First-principles data

InGaZnO<sub>4</sub> (amorphous, quench rate = 3 K/ps), Zn atom (bonded to 4 O; 3.68 Å from the defect) at an O vacancy (charge +2; the missing O was bonded to 3 In and 1 Zn; nearest metals In at 2.2 Å, In at 2.3 Å, In at 2.6 Å, Zn at 2.7 Å and Ga at 3.1 Å) by LAK on r2SCAN geometries (remark: such values missed their lab check; a learned potential made the glass) → C_Q (e²qQ/h) of ⁶⁷Zn 17.7 MHz